Calculations on Sc2AuZn2 (Cm) with r2SCAN yield a free-carrier plasma energy without interband screening of 2.53 eV, a lowest bare plasma energy over all polarisations of 2.07 eV, a lowest plasmon energy ħω_pl of 12.73 eV, a plasmonic figure of merit −ε′/ε″ at 633 nm of 0.39, a fraction of incident sunlight absorbed by an opaque specimen of 39 % and a luminous transmittance T_lum for a 10 nm thin film of 33 %.
With r2SCAN, we obtain for HfTi6Sn4 (R-3m) a largest magnetic moment from the spin density integrated over an atomic sphere of 0.70 Bohr magnetons.
With r2SCAN, we obtain for Hf2Fe2Al (Immm) a ρλ along the worst axis of 38.9 ×10⁻¹⁶ Ω m².
With r2SCAN, we obtain for YMnFeB2 (I-4m2) a bulk elastic modulus of 126 GPa.
With r2SCAN, we obtain for Ca2MgAu4Zn3 (P-4m2) a L* (CIELAB colour) of 90, a colour parameter a* of -1, a b* (CIELAB color) of 3 and a C* (CIELAB color) of 3.
With r2SCAN+U, we obtain for CoReO4 (Cmmm) a total magnetic moment per atom of 0.00 μB per atom.
Calculations on Ag3IrBr8 (R-3m) with r2SCAN+rVV10 yield a reflectance (λ = 450 nm) of 12 %, a reflectance (λ = 550 nm) of 12 %, a reflectance (λ = 633 nm) of 10 % and a reflectance (λ = 650 nm) of 11 %.
With r2SCAN, we obtain for YNiSn2 (Immm) a DOS(EF) of 0.40 per eV per atom.